r²SCAN+rVV10 gives the (001) surface of orthorhombic NiGe [Pnma] (no spin) a work function φ of 4.61 eV.

r2SCAN meta-GGA gives the Sc3P2S(105) surface [Immm] a work function φ of 3.38 eV.

r²SCAN+rVV10 predicts that the Y2Zn2Te(11-24) surface [P-6m2] has a work function φ of 3.55 eV.

r2SCAN meta-GGA gives the cubic Pt3Al(211) surface a work function φ of 5.00 eV.

r2SCAN meta-GGA predicts that the (001) surface of Mn2Ir [Cmcm] has a work function φ of 4.30 eV.

r2SCAN meta-GGA predicts that the ErFe4B(11-22) surface [P6/mmm] has a work function φ of 3.82 eV.

r2SCAN meta-GGA gives the LaRu2Al10(010) surface [Cmcm] a work function φ of 4.31 eV.

r2SCAN meta-GGA predicts that the Ca3PtZn2(001) surface [Pnma] has a work function φ of 3.02 eV.

r2SCAN meta-GGA gives the Nb4SiC2(130) surface [Cmcm] a work function φ of 4.15 eV.

r2SCAN meta-GGA predicts that the (010) surface of MnPd6Zn5 [Cmmm] has a work function φ of 4.43 eV.

DFT (PBEsol) gives the CaCu2Si2(112) surface [I4/mmm] a work function φ of 4.31 eV.

DFT (PBEsol) gives the Ta4W(110) surface [I4/m] a work function φ of 3.92 eV.

r2SCAN meta-GGA predicts that the Ca3Cu4Si4(411) surface [Immm] has a work function φ of 3.58 eV.

r2SCAN meta-GGA gives the Ta2BC(111) surface [Cmcm] a work function φ of 3.99 eV.

r2SCAN meta-GGA gives the orthorhombic perovskite CaVO3(100) surface a work function φ of 4.08 eV.

r2SCAN meta-GGA predicts that the (001) surface of Pd9Te4 [P21/c] has a work function φ of 4.68 eV.